orthorhombic lanthanum gallium oxide (La$_3$GaO$_6$) (No. 36) by r2SCANh => energy of formation -3.37 eV per atom
Ruddlesden–Popper Sr$_4$Ti$_3$O$_{10}$, $\mathrm{Sb_{Ti}}$ center by the study of a defect (r2SCAN, against HSE06's band edges) => defect's formation energy in mid-gap, under the growth that favours it -1.06 eV
orthorhombic niobium telluride (NbTe$_3$) (No. 63) by r2SCAN+D4 => energy of formation -0.43 eV per atom
Ti$_3$GeC$_2$ MAX phase by DFT-PBEsol => net moment 0.00 μB per atom
tetragonal Al2 Si1 Te1 (No. 122) by DFT-r2SCAN => bulk modulus 58 GPa
tetragonal thallium cadmium iodide (Tl$_4$CdI$_6$) (No. 128), neutral $\mathrm{V_{I}}$ center, I-rich by r2SCAN+rVV10 => defect formation energy 2.48 eV
rocksalt ZnO by DFT-HSE06 => energy of formation -1.41 eV per atom [observed: ZnO (wurtzite, P63mc): formation enthalpy -350.5 kJ/mol (298.15 K)]
monoclinic lithium iron chromium oxide (Li$_3$FeCr$_2$O$_6$) (No. 12), neutral $\mathrm{V_{O}}$ center, O-rich by r2SCAN+U => defect formation energy 5.09 eV
orthorhombic potassium palladium sulfide (K$_2$Pd$_3$S$_4$) (No. 70), neutral $\mathrm{V_{Pd}}$ center, Pd-rich by r2SCAN+rVV10 => defect formation energy 2.22 eV
trigonal As2 Cs2 Se6 Sn1 (No. 147) by DFT-HSE06 => computed band gap 0.98 eV
orthorhombic samarium iridium silicide (Sm$_3$Ir$_4$Si$_4$) (No. 71) by DFT-r2SCAN => density 10.82 g/cm³, energy above competing phases 3 meV/atom, states at Fermi level 0.51 per eV per atom
monoclinic Ge5 Te6 (No. 12) by DFT-HSE06 => computed band gap 0.29 eV
orthorhombic PtGe by DFT-r2SCAN => density 13.54 g/cm³, energy above competing phases -32 meV/atom, cohesive energy 5.25 eV/atom, states at Fermi level 0.24 per eV per atom
CrB-type NbB, (001) facet by r2SCAN+rVV10 => work function 3.50 eV [observed: NbB (Cmcm): work function 3.61 eV (298 K)]
rhombohedral barium manganese titanium oxide (Ba$_2$MnTiO$_6$) (No. 166) by DFT-r2SCAN => density 6.06 g/cm³, energy above competing phases 26 meV/atom, cohesive energy 5.90 eV/atom
trigonal hafnium zirconium nitride (HfZr$_2$N$_3$) (No. 164), (10-12) facet by the study of adsorption in HSE06+D4 (starting from r2SCAN's structures) => adsorption energy of O by HSE06+D4 -1.14 eV
tetragonal lanthanum palladium antimonide (LaPd$_2$Sb$_2$) (No. 129) by DFT-r2SCAN => energy of formation -0.95 eV per atom
orthorhombic Gd2 Li2 Sb2 Se9 (No. 55) by DFT-HSE06 => computed least direct gap 1.03 eV
tetragonal intermetallic DyZrPd$_6$ (No. 123), (001) facet by RPA, on RPBE's structures => adsorption energy of H in the RPA -0.53 eV, adsorption energy of CO in the RPA -0.97 eV, adsorption energy of H less that of CO in the RPA 0.44 eV
orthorhombic lanthanum mercury oxide (La$_3$HgO$_2$) (No. 71), (010) facet by DFT-r2SCAN => work function 2.46 eV
Zr5Ge3 (P63/mcm), (10-10) surface, slab: large by DFT-r2SCAN => adsorption energy of H by r2SCAN -1.39 eV
rhombohedral magnesium zinc titanium oxide (MgZnTi$_2$O$_6$) (No. 146) by TASK => computed excess of the least direct gap over the band gap in TASK 0.06 eV
monoclinic scandium titanium oxide (Sc$_2$Ti$_2$O$_7$) (No. 12), $\mathrm{Rh_{Ti}}$ center by r2SCAN, against HSE06's band edges => defect's donor level, below the conduction-band bottom 3.13 eV, defect's acceptor level, above the valence-band top 3.03 eV, defect's deepest level, from the nearer band edge 2.41 eV
triclinic neodymium manganese gallium oxide (Nd$_8$MnGa$_7$O$_{24}$) (No. 2) by r2SCAN+U (remark: 4f moments left out; the magnetic order is undecided) => net moment 0.10 μB per atom
orthorhombic zirconium beryllium aluminum nitride (Zr$_{24}$BeAl$_6$N$_{12}$) (No. 38), treated as non-magnetic by DFT-r2SCAN => density 6.21 g/cm³, cohesive energy 6.28 eV/atom, states at Fermi level 0.39 per eV per atom
cubic palladium telluride (Pd$_7$Te) (No. 225), (111) facet by RPBE => adsorption energy of H by RPBE -0.43 eV, adsorption energy of OOH by RPBE 4.044 eV, adsorption energy of H less that of OOH by RPBE -4.47 eV
cubic intermetallic ScRh$_2$Cd (No. 225) by DFT-r2SCAN => energy of formation -0.67 eV per atom
InClF2 (P42/mnm) by DFT-HSE06 => computed least direct gap 4.57 eV
Fe5CoAl6 (P2/m), (12-2) surface by DFT-r2SCAN => work function 4.64 eV
La3NiIr2 (Cmcm) by DFT-r2SCAN => volume 23.7 Å³ per atom
orthorhombic cesium hafnium oxide (Cs$_2$HfO$_3$) (No. 63) by r2SCAN+rVV10 => volume 21.0 Å³ per atom
HfTi2N4 (Cmcm), interstitial S by DFT-r2SCAN (remark: with the framework broken) => binding energy of one added S atom -3.54 eV